DFT results

| formula | symmetry | method | shear modulus (Hill average) [GPa] | Young's modulus (Hill average) [GPa] | elastic constant C11 [GPa] | elastic constant C12 [GPa] | elastic constant C13 [GPa] | elastic constant C33 [GPa] |
|---|---|---|---|---|---|---|---|---|
| BaMgBiH (barium magnesium bismuth hydride) | No. 129 | PET-OMat-S (machine-learned potential) | 17.38 | 42.60 | 64.01 | 17.21 | 20.35 | 22.38 |